As1 In8 N2 P3 Sb2 (#5) by LMBJ -> hole conductivity effective mass (directional harmonic mean) 0.104 m₀
NaBiTi2O6 (R3), +2.4% biaxial strain in the (0001) plane, other dimensions held by DFT-r2SCAN (remark: doubtful) -> hole conductivity effective mass (directional harmonic mean) 6.852 m₀
Ba3 Lu2 S6 (#139) by LAK -> hole conductivity effective mass (directional harmonic mean) 0.759 m₀
Be5 Hg2 S7 (#119) by DFT-PBEsol -> hole conductivity effective mass (directional harmonic mean) 0.566 m₀